[HSE06 on r2SCAN geometries] amorphous InGaZnO₄ generated with a cooling rate of 270 K/ps, Ga atom (bonded to 4 O; 2.91 Å from the defect) at interstitial H (charge +1; as a hydroxyl; nearest metals Ga at 2.4 Å, Ga at 2.6 Å, In at 2.7 Å, In at 2.8 Å and Ga at 2.9 Å) (remark: such values missed their lab check; a learned potential made the glass): quadrupole coupling C_Q of ⁷¹Ga = 30.7 MHz
[LAK on r2SCAN geometries] a-InGaZnO (In:Ga:Zn = 1:3:2), Ga atom (bonded to 4 O and 1 H; to 5 O without the defect; 1.82 Å from the defect) at an O vacancy holding two H (charge 0; as two H on metals; the missing O was bonded to 1 Ga and 3 Zn; nearest metals Ga at 1.8 Å, Zn at 2.0 Å, Zn at 2.2 Å, Zn at 2.2 Å and Ga at 3.0 Å) (remark: such values missed their lab check; a learned potential made the glass): quadrupole coupling C_Q of ⁷¹Ga = 20.5 MHz
[r2SCAN with semicore states] Ga₂O₃ in the amorphous state, Ga atom (bonded to 6 O at 1.82 to 2.32 Å), quenched, defect-free, sample ID 1 (remark: such values missed their lab check; a learned potential made the glass): quadrupole coupling C_Q of ⁷¹Ga = -25.6 MHz